Formula & Space group & System & Method & Remark & Result \\
\hline
α-In₂Se₃ homobilayer (both tetrahedrally coordinated sides at the outer surfaces) switching from AbBcA BaCcB to AbBcA CbAaC by interlayer sliding & - & at +2% biaxial strain, sites lettered from the bottom, anions in capitals & rev-vdW-DF2 & not checked against measurements; sensitive to the choice of valence shells & energy of a shear domain wall (Frenkel-Kontorova model) 0.693 eV/nm; energy of a tensile domain wall (Frenkel-Kontorova model) 1.243 eV/nm; width of a tensile domain wall (Frenkel-Kontorova model) 5.26 nm \\
Zr₂Si & I4/mcm & substitutional Zr on the Si sublattice paired with a single Si vacancy & RPBE & the same calculation in r2SCAN missed its lab check on diffusion in compounds & migration barrier (along c) 2.06 eV; activation energy of diffusion, formation plus migration (along c, stoichiometric crystal at 300 °C) 7.06 eV; migration barrier counted from the lowest metastable state on its path (along c) 1.60 eV \\
CHCH(CH)O* → CHCH(C)O* + H* on Ir(211) & - & - & optB88-vdW//rev-vdW-DF2 & not checked against measurements & reaction energy (each species adsorbed separately) 0.06 eV \\
Mo (110), bare & - & reaction Ru(chd)(CO)3 → Ru(chd)(CO)2* + CO* (Ru(chd)(CO)3 = tricarbonyl(1,3-cyclohexadiene)ruthenium), 1.12 nm² cell & r²SCAN+rVV10 & this method missed its lab check on barriers & activation barrier (from the adsorbed state) 0.36 eV; transition-state energy (relative to the separated reactants) -5.26 eV \\
rock salt AlN with Sc on 50% of the cation sites & - & stress-free, one quasi-random Al24Sc24N48 cell & DFT-r2SCAN & the same calculation in r2SCAN+rVV10 missed its lab check & energy relative to the wurtzite phase -53.4 meV per formula unit \\
bare monoclinic HfO2(-111) & - & reaction Hf(tfac)4* + 4 H* (on O) → Hf vacancy holding 4 H + Hf(tfac)4(g) (tfac = trifluoroacetylacetonate) at a top Hf atom (originally bonded to 6 O), 1.31 nm² cell & r²SCAN+rVV10 & not checked against measurements; a state may be metastable; crowded by its periodic images & desorption energy of the etch product 4.63 eV \\
monoclinic ZrO2 & P21/c & F on O's site next to a vacancy of O, charge 0, spin 1/2, on the O site with 4 Zr at a mean 2.21 Å and the O site with 3 Zr at a mean 2.09 Å, about C1 symmetry, nucleus: O with 4 Zr at 2.13 to 2.31 Å, 3.95 Å from the atom with the most spin & DFT-HSE06 & - & principal ¹⁷O hyperfine value (smallest in size) -0.26 MHz; principal ¹⁷O hyperfine value (middle in size) -0.58 MHz; principal ¹⁷O hyperfine value (largest in size) -9.27 MHz; core-polarization part of the isotropic ¹⁷O hyperfine coupling 1.72 MHz \\
amorphous In-Ga mixed oxide with a molar In-to-Ga ratio of 1:5 & - & O atom (bonded to 1 In and 2 Ga; 3.23 Å from the defect) at an O vacancy holding one H (charge -1; as H on metal; the missing O was bonded to 3 Ga; nearest metals Ga at 2.1 Å, Ga at 2.2 Å, Ga at 2.3 Å, Ga at 3.1 Å and Ga at 3.7 Å) & DFT-r2SCAN & not checked against measurements; a learned potential made the glass; metals trap two of the electrons, and in HSE06 such forms are almost never as stable as charge +1; includes a lasting rearrangement of the glass; without the cell's charged background, about 0.2 eV higher per unit of positive charge; with the core hole its sign may differ & initial-state O 1s binding-energy shift (relative to its element's mean in the defect-free film) 0.31 eV; initial-state O 1s binding-energy shift (relative to the same atom without the defect) -0.05 eV \\